When atomic N on a single ZrS₂ sheet (1T polytype, isolated adatom) is calculated with r²SCAN+rVV10 (remark: may depend on the cell and k-mesh), the d_TS(ad–S), shortest, lowest-barrier hop is 1.59 Å, the h_TS of the easiest hop (zero at the clean surface's outermost atom) is 1.48 Å, the Bader charge at the transition state of the lowest-barrier hop is -0.75 e and the unsigned Hirshfeld spin moment of the adatom in the transition state for the easiest hop is 1.23 μ_B. We ran DD-PBE0 on HSE06 geometries on the complex formed by a lanthanum substitutional on hafnium and a lanthanum substitutional on hafnium in monoclinic hafnium oxide [#14] (charge state -1, total spin 1/2, approximate point group C1) (remark: this charge is never the stable one) and found that its integrated spin density summed over all Hf sites is -0.03 electrons, its integrated spin density summed over all La sites is 0.01 electrons and its integrated spin density summed over all O sites is 1.02 electrons. When an O atom (bonded to 3 In; 3.08 Å from the defect) at interstitial H (charge -1; as a hydroxyl; nearest metals Ga at 2.5 Å, In at 2.6 Å, In at 2.6 Å, Ga at 2.6 Å and In at 3.1 Å) in amorphous In-Ga-Zn oxide (In:Ga:Zn = 3:1:1) is calculated with r2SCAN (remark: such values missed their lab check; a learned potential made the glass; metals trap two of the electrons, and in HSE06 such forms are almost never as stable as charge +1), the ¹⁷O quadrupolar coupling constant C_Q is 4.47 MHz and the η_Q is 0.53. When a parallel bilayer of H-WTe2 on ZrS2 in AbC BcB stacking (stacking written from the bottom layer up, anion sites capitalized, lattice mismatch fully accommodated by strain) is calculated with rev-vdW-DF2 (remark: not checked against measurements; rough, as the gap is nearly or fully closed; sensitive to the choice of valence shells), the energy relative to AbC AbA stacking is 18.05 meV per unit cell and the vertical separation between the closest atomic planes of neighboring layers is 3.213 Å. We ran ωB97M-V//ωB97X-D3(BJ) on gaseous Re(HCOO)Cl4 and found that its GS spin multiplicity is 3. When the dissociation of Ni(cyclo[CCHCHCHCH])* into Ni* and cyclo[CCHCHCHCH]* on the Al-terminated Ni₂Al₃(101̄1) surface is calculated with harmonic transition-state theory on RPBE//rev-vdW-DF2 (remark: the saddle is mainly another motion than the bond's breaking), the log10 of the rate constant of the forward reaction in s⁻¹ at 200 °C is -3.0, the log10 of the rate constant of the forward reaction in s⁻¹ at 300 °C is -0.1, the log10 of the rate constant of the forward reaction in s⁻¹ at 400 °C is 2.0 and the 300 °C reverse rate constant per site at unit coverages, log10(k/s⁻¹) is 3.8. When O trapped at a vacancy of N in Ti2CN [I41/amd] (O next to 6 Ti) is calculated with RPBE on rescaled r²SCAN geometries (remark: not checked against measurements; the lowest interstitial has a host atom off its site, which may take a high barrier to reach; in the undisturbed crystal it would dissolve less, bind to vacancies much more strongly and perhaps move faster), the interstitial O–vacancy binding energy without zero-point correction (positive = attractive) is 4.84 eV and the zero-point-corrected vacancy binding energy E_bind of interstitial O (ZPE from r2SCAN, positive when binding is favorable) is 4.84 eV. We ran r2SCAN on interstitial W in rutile MgF2 [P42/mnm] (remark: the spin is unsure; a lower state may be missing) and found that its local magnetic moment on the W atom in charge state 0, within its PAW sphere is 1.70 μ_B and its local magnetic moment on the W atom in charge state -2, within its PAW sphere is 2.94 μ_B. We ran r²SCAN on r²SCAN+rVV10 geometries on intact adsorbed SiH2 on bare TiN(100) (coverage 0.86 per nm²) and found that its electron work function (EWF) with adsorbate is 3.17 eV. We ran r²SCAN+rVV10//rev-vdW-DF2 on the reaction RuCl₄* → RuCl₃* + Cl* on Al-terminated RuAl(100) precovered with 4.7 C₂H₅ per nm² (1.07 nm² surface supercell) (remark: the same calculation in rev-vdW-DF2 missed its lab check on clean surfaces' barriers; the layer rearranges into a higher form than its reference, and a lower one may exist; the barrier may be too high, as the path starts above the reactants' lowest state; may be bound too weakly, as this method favours another spin) and found that its E_a from the adsorbed reactant is 0.75 eV. When the etch step *Ga + *NH2 + HF(g) + HF(g) → *Ga-F + HF(g) + NH3(g) (HF turning NH2 into NH3, with a second HF as the proton's relay) on (0001)-oriented GaN whose top Ga sites are 75% NH₂-covered and otherwise NH₃-covered (surface unit cell of 1.05 nm²) is calculated with transition-state theory on HSE06-D3(BJ)//r²SCAN+rVV10 (remark: not checked against measurements; a barrierless path may exist; a higher saddle may lie on the way; the polar slab has an unscreened field; the saddle covers only a later part of the step), the log10 of the barrier-crossing rate constant in s⁻¹ from the initial state, 25 °C is -12.5, the log10 of the barrier-crossing rate constant in s⁻¹ from the initial state, 250 °C is -1.8 and the log10 of the barrier-crossing rate constant in s⁻¹ from the initial state, 600 °C is 3.9. When a Ga atom (bonded to 5 O; to 4 O without the defect; 2.55 Å from the defect) at interstitial H (charge -1; as a hydroxyl; nearest metals Zn at 2.4 Å, Zn at 2.5 Å, Ga at 2.6 Å, Ga at 2.8 Å and Zn at 3.0 Å) in amorphous Ga-Zn oxide (Ga:Zn = 1:1) is calculated with HSE06 on r²SCAN geometries (remark: such values missed their lab check; a learned potential made the glass; metals trap two of the electrons; includes a lasting rearrangement of the glass), the ⁷¹Ga C_Q is 26.2 MHz. We ran r²SCAN+rVV10 on isolated Ru_ad on Ag(111) (biaxial tension, ε = 3%) (remark: not checked against measurements) and found that its lowest hopping diffusion barrier is 0.039 eV. We ran r2SCAN on an O atom (bonded to 3 In; 2.93 Å from the defect) at an O vacancy (charge +2; the missing O was bonded to 3 In; nearest metals In at 2.4 Å, In at 2.6 Å, In at 2.8 Å, In at 2.8 Å and Ga at 2.9 Å) in amorphous In-Ga oxide (In:Ga = 3:1) (remark: not checked against measurements; a learned potential made the glass; without the cell's charged background, about 0.2 eV higher per unit of positive charge; with the core hole its sign may differ) and found that its initial-state O 1s binding energy relative to the average for oxygen in the defect-free film is 0.11 eV and its initial-state O 1s core-level shift (CLS) from the same atom's binding energy in the pristine structure is -0.02 eV. When the reaction O-ZrCl(OH)2* + H2O → O-Zr(OH)3* + HCl (co-reactant's ligand exchange; following O-H* + ZrCl4 → O-ZrCl3* + HCl and then O-ZrCl3* + H2O → O-ZrCl2(OH)* + HCl and then O-ZrCl2(OH)* + H2O → O-ZrCl(OH)2* + HCl; the grafted Zr is bonded to one O and one OH of the surface) on α-cristobalite SiO₂(101) slab with 4.9 single Si–OH groups per square nanometer of surface (1.63 nm² surface cell) is calculated with HSE06-D3(BJ)//r²SCAN+rVV10 (remark: the saddle may be that of another motion), the calculated HOMO–LUMO gap of the thin slab at the TS (including surface states) is 6.91 eV. We ran r²SCAN with a full core hole on an O atom (neighbours In at 2.12 Å (which has 5 O), In at 2.18 Å (5 O), In at 2.19 Å (5 O), In at 2.23 Å (6 O); 2.71 Å from the defect) at an O vacancy (charge +2; the missing O was bonded to 2 In, 1 Ga and 1 Zn; nearest metals In at 2.3 Å, In at 2.5 Å, Ga at 2.5 Å, Zn at 2.5 Å and In at 3.3 Å) in amorphous oxide with a metal composition of In:Ga:Zn = 1:2:1 (1 eV line broadening, absolute energy scale set by the measured peak of ZnO) (remark: not checked against measurements; a learned potential made the glass) and found that its O K-edge absorption cross section at the 1st of 2 peaks is 1.01 Mb and its O K-edge XAS peak cross-section (peak 2 of 2) is 0.67 Mb. We ran r2SCAN on the complex formed by a beryllium substitutional on silicon and a titanium substitutional on silicon in 4H-silicon carbide (charge-state-specific ground-state geometry) (remark: not checked against measurements) and found that its relaxation volume for q = -2, E_F at the VBM is 4.4 Å3, its relaxation volume (charge state -2, electron reservoir at the CBM) is 3.6 Å3, its sensitivity of the defect formation energy to biaxial tensile strain in the (001) plane, charge state -2, electron chemical potential at the VBM is -115 meV/%, its rate of change of the formation energy with uniaxial-stress tensile strain along [100], q = -2, Fermi energy at the valence band edge, lowest value over orientations is -56 meV/% and its upper limit over orientations of the formation energy vs. tensile strain slope, uniaxial stress along [100], charge -2, Fermi energy at the valence band edge is -41 meV/%. We ran transition-state theory on HSE06-D3(BJ)//r²SCAN+rVV10 on the ligand transfer F* + SnCl4 → Cl* + SnFCl3, which hands Cl to a top In atom (originally bonded to 3 O and 3 F) on F-terminated bixbyite In₂O₃(111) (3.4 F nm⁻²) (surface unit cell of 1.78 nm²) (remark: r2SCAN+rVV10 missed its lab check on barriers; a higher saddle may lie on the way; the barrier may be largely the molecule's release from another site; the products lie above the transition state; the reagent may bind far more strongly at the surface's O) and found that its log10 of the unimolecular rate constant in s⁻¹ at 150 °C, adsorbed state to transition state is -2.1, its log10 of the unimolecular rate constant in s⁻¹ at 250 °C, adsorbed state to transition state is 0.9 and its log10 of the unimolecular rate constant in s⁻¹ at 350 °C, adsorbed state to transition state is 2.9. We ran r²SCAN on HSE06 geometries on Pt on Ga's site in β-Ga2O3 [C2/m] (charge 0, spin 1/2, on the Ga site with 6 O at a mean 2.00 Å, about C1 symmetry, nucleus: Pt with 6 O at 2.01 to 2.29 Å, part of the defect and with the most spin) (remark: transition-metal guests' couplings missed their lab check; much of the isotropic part may be the PAW potential's error; the orbital term is left out, and may be large; in a test radical the isotropic part was over 25% off the all-electron value) and found that its ¹⁹⁵Pt isotropic hyperfine constant is 367 MHz. We ran HSE06 on a palladium substitutional on zinc in ordered inverse spinel zinc orthostannate [#91] (site 4a, first coordination shell 6 × O, average site–O distance 2.13 Å) (remark: less sure for a partly filled d or f shell; the host's gap may be too narrow) and found that its (+2/+1) level relative to the valence band maximum is 1.67 eV, its (+2/+1) level's depth below the conduction band minimum is 1.64 eV, its (+1/0) level relative to the valence band maximum is 2.59 eV and its (+1/0) level's depth below the conduction band minimum is 0.72 eV. We ran rev-vdW-DF2//r²SCAN+rVV10 on the reaction La(OH)* + Cl* + H2O(g) → La(OH)2* + HCl(g) at a top La atom (originally bonded to 8 Cl) on LaCl₃(101̄0) (surface unit cell of 1.96 nm²) (remark: not checked against measurements) and found that its reaction energy of ligand uptake is 0.26 eV. We ran r²SCAN with a full core hole on an O atom (neighbours Ga at 1.83 Å (which has 5 O), In at 2.12 Å (6 O), In at 2.13 Å (5 O)) in a-InGaZnO₄ (low density, 5.53 g/cc) (undefected host, quenched structure no. 6, broadening width 1 eV, energies corrected to reproduce the experimental peak in ZnO) (remark: such values missed their lab check; a learned potential made the glass) and found that its E_onset (O K-edge, σ = 0.25 Mb) is 531.99 eV, its intensity-weighted mean energy of the O K-edge absorption (528–548 eV) is 538.52 eV, its 1st peak energy in O K-XANES (of 2 peaks) is 534.7 eV and its energy of the 2nd of 2 peaks in the O K-edge XANES is 538.3 eV. We ran r²SCAN-D4/SMD//B3LYP-D4 on the aqueous cleavage of the Si-O bond of Si(CH3)(OH)2-OSiH3 (a cluster model of a low-k organosilicate) by H3PO4 (1 further explicit water, etchant at 1 mol/L, associative path) (remark: this method missed its lab check; the change with temperature is unreliable) and found that its log₁₀(k_TST/s⁻¹) per bond (80 °C, [etchant] = 1 M) is -1.6 and its log₁₀(k_TST/s⁻¹) per bond (160 °C, [etchant] = 1 M) is -0.7. When CH₃CHCH₂ adsorbed at 13.4 Si nm⁻² precoverage on the Ni-terminated δ-Ni₂Si(100) surface (axes b<a<c) (1.05 nm² surface supercell) is calculated with rev-vdW-DF2 (remark: the surface itself rearranges), the total net Bader charge summed over the adsorbate atoms is -1.23 e, the adsorption-induced work function change is -0.42 eV and the highest-frequency harmonic mode of the adsorbate is 2994 cm^-1. We ran PBEsol on HSE06 geometries on the complex formed by a carbon substitutional on oxygen and a strontium substitutional on hafnium in HfZrO₄ (HZO) [#7] (polar orthorhombic phase, Hf and Zr in alternate (001) planes, charge -1, spin 1/2, on the O site with 2 Hf and 1 Zr at a mean 2.11 Å, about C1 symmetry, nucleus: Sr with 7 O at 2.36 to 3.06 Å and 1 C at 2.61 Å, part of the defect, 2.61 Å from the atom with the most spin) and found that its C_Q(⁸⁷Sr) is -59.6 MHz and its net unpaired spin inside the atomic Voronoi polyhedron is 0.011 electrons. When the reaction Mo(CH2CHCH2)Cp(CO)2* → MoCp(CO)2* + CH2CHCH2* on Mo(110) precovered with 4.6 O per nm² (1.75 nm² surface supercell) is calculated with optB88-vdW//rev-vdW-DF2 (remark: the same calculation in rev-vdW-DF2 missed its lab check on clean surfaces' barriers), the E_a from the adsorbed reactant is 0.42 eV. When Hf on Si's site near the interface of monoclinic HfO2(001) on amorphous SiO2 (1.6 Å into the amorphous SiO2 from interface 2, at a site bonded to 4 O, Fermi level at the VBM of monoclinic HfO2, against hcp Hf and Si) is calculated with HISS (remark: one site in one model; a hybrid's energy for a metal is a doubtful reference; not checked against measurements), the defect formation energy in charge state 0 is 0.07 eV. We ran B3LYP-D4/C-PCM with no outer waters on aqueous [Sb(H3SiO4)2(OH)(H2O)] (seesaw, singlet, ligand bound by 2 O, protonated at O ×6; ligand, in any protonation state: silicate) and found that its largest harmonic wavenumber is 3815 cm^-1. When one impact of a neutral 25 eV He atom on clean W(100) (normal incidence, impact line 0.81 Å from a top W atom and 1.67 Å from another W atom 1.5 Å below the top, slab at 0 K) is calculated with RPBE on r²SCAN geometries (remark: not checked against measurements; one trajectory, not a mean; too near zero to tell its sign), the residual energy change ΔE (relaxed slab and departed species at rest minus unperturbed slab and free projectile) is -0.10 eV. We ran r²SCAN+rVV10 on rev-vdW-DF2 geometries on an ordered monolayer of the amine C6H7N (R-NH2 → RNH2*, R = phenyl) on bare α-Al2O3(1-102) (remark: not checked against measurements; a small difference, which magnifies errors) and found that its reaction energy ΔE_r per molecule inserted into the monolayer (from 2.74 to 4.11 molecules/nm², negative if downhill) is -1.9 eV. We ran RPBE//r²SCAN+rVV10 on the reaction O-H* + Ti(NMe2)4 → O-Ti(NMe2)3* + HNMe2 (first ligand exchange) on AlN(10-10), with one OH on each top Al and one H on each top N (0.93 nm² cell) (remark: not checked against measurements) and found that its adsorption energy prior to reaction, negative for binding is 1.20 eV. We ran PBEsol on N at the Σ11 (113)[11̄0] symmetric tilt grain boundary of fcc Au (A = 0.71 nm² per solute) (remark: only its sign in r2SCAN was checked against measurements) and found that its free-surface minus interface segregation energy per solute atom (Rice-Wang, negative = embrittling), with the solute at its as-cleaved surface site is -0.43 eV.